Calculated properties

Mn4AlB5 (Cmcm) by r2SCAN meta-GGA => E$_f$ -0.35 eV per atom
Ni3Si2 (Pnma) by GGA-PBEsol => E$_f$ -0.57 eV per atom; vs experimental value: Ni3Si2 (Cmc21): formation enthalpy -55.5 kcal/mol (298 K)